Simulation summary

Crystal, Method, Bi-O distance (centre to ligand) [Å], Intrinsic atomic orbital charge on the central Bi [e], Bader charge on the central Bi [e]
gaseous Bi(OH)3, PBE0-D3(BJ), 2.054, 1.50, 1.82